Simulation summary

When Te$_{2}$Ta$_{2}$O$_{9}$ [Fdd2, orthorhombic] (on the lattice of Te2V2O9) is calculated with PBEsol, the mean nearest-neighbour (NN) spacing is 1.896 Å and the ⟨d$_{NN}$⟩ (Ta site, 5-fold coordination) is 1.940 Å. We ran PBEsol on ZrAs$_{2}$ [Pnma, orthorhombic] (on the lattice of ZrP2) and found that its mean nearest-neighbour (NN) spacing is 2.599 Å and its average first-shell bond length around the As site is 2.664 Å. When PtSnS$_{4}$ [Imma, orthorhombic] (+3% shear strain between [100] and [010]) is calculated with PBEsol, the mean nearest-neighbour (NN) spacing is 2.409 Å, the shortest center-to-vertex distance in the Sn coordination polyhedron is 2.552 Å and the largest Sn–ligand distance in the first coordination shell is 2.586 Å. When AlNbTiC [P$\bar{6}$m2, hexagonal] (+1% biaxial strain in the (0001) plane, other dimensions held) is calculated with PBEsol, the mean nearest-neighbour (NN) spacing is 2.315 Å, the shortest center-to-vertex distance in the Nb coordination polyhedron is 2.185 Å and the largest Nb–ligand distance in the first coordination shell is 2.185 Å. We ran LDA on KCsO [F$\bar{4}$3m, cubic] (+1.6% biaxial strain in the (111) plane, other dimensions held) and found that its mean nearest-neighbour (NN) spacing is 2.848 Å, its shortest center-to-vertex distance in the O coordination polyhedron is 2.834 Å and its largest O–ligand distance in the first coordination shell is 2.903 Å. When β-quartz GeO$_{2}$ is calculated with PBEsol (remark: doubtful), the mean nearest-neighbour (NN) spacing is 1.736 Å, the c lattice constant is 5.897 Å and the ⟨d$_{NN}$⟩ (Ge site, 4-fold coordination) is 1.736 Å. When SnVSe$_{4}$ [P3m1, trigonal] (-3% biaxial strain in the (0001) plane, other dimensions held) is calculated with PBE+D3(BJ), the mean nearest-neighbour (NN) spacing is 2.583 Å, the shortest center-to-vertex distance in the Se coordination polyhedron is 2.512 Å and the largest Se–ligand distance in the first coordination shell is 2.655 Å. We ran PBEsol on a freestanding sheet of SnNb$_{3}$Se$_{2}$S$_{6}$ (+1.5% biaxial strain in its plane) and found that its mean nearest-neighbour (NN) spacing is 2.500 Å, its vertical distance between the top and bottom atoms is 3.238 Å, its shortest center-to-vertex distance in the Nb coordination polyhedron is 2.456 Å and its largest Nb–ligand distance in the first coordination shell is 2.637 Å. We ran PBE on tetragonal perovskite TiBaO$_{3}$ (+1% uniaxial strain along [001], other dimensions held) and found that its mean nearest-neighbour (NN) spacing is 2.091 Å, its shortest center-to-vertex distance in the O coordination polyhedron is 1.816 Å and its largest O–ligand distance in the first coordination shell is 2.006 Å. When Zr$_{2}$SrBaO$_{6}$ [Amm2, orthorhombic] (+3% biaxial strain in the (010) plane, other dimensions held) is calculated with PBE, the mean nearest-neighbour (NN) spacing is 2.236 Å, the shortest center-to-vertex distance in the O coordination polyhedron is 2.076 Å and the largest O–ligand distance in the first coordination shell is 2.202 Å. When ZnGeN$_{2}$ [P$\bar{6}$m2, hexagonal] (on the lattice of ZnSiN2) is calculated with PBE+D3(BJ), the mean nearest-neighbour (NN) spacing is 1.811 Å and the ⟨d$_{NN}$⟩ (Ge site, 3-fold coordination) is 1.811 Å. We ran PBE on InZr$_{2}$S$_{3}$ [P$\bar{3}$m1, trigonal] (on the lattice of Zr2InSe3) and found that its mean nearest-neighbour (NN) spacing is 2.812 Å and its average first-shell bond length around the S site is 2.642 Å. We ran r2SCAN on ZrAl$_{2}$PbO$_{6}$ [R32, rhombohedral] (on the lattice of BaAl2ZrO6) and found that its mean nearest-neighbour (NN) spacing is 1.992 Å and its ⟨d$_{NN}$⟩ (Pb site, 12-fold coordination) is 2.708 Å. We ran PBE on HfSiO$_{4}$ [P$\bar{3}$m1, trigonal] (on the lattice of GeSiO4) and found that its mean nearest-neighbour (NN) spacing is 1.658 Å and its ⟨d$_{NN}$⟩ (Hf site, 4-fold coordination) is 1.804 Å. We ran PBE on Hf2SeSF4 [P4/mmm] (+3.6% shear strain between [001] and [110]) and found that its mean nearest-neighbour (NN) spacing is 2.178 Å, its shortest center-to-vertex distance in the S coordination polyhedron is 2.418 Å and its largest S–ligand distance in the first coordination shell is 2.424 Å. We ran PBEsol on NiCo$_{3}$GeSi$_{3}$ [R3, rhombohedral] (+2% biaxial strain in the (0001) plane, other dimensions held) and found that its mean nearest-neighbour (NN) spacing is 2.339 Å, its shortest center-to-vertex distance in the Co coordination polyhedron is 2.324 Å and its largest Co–ligand distance in the first coordination shell is 2.821 Å.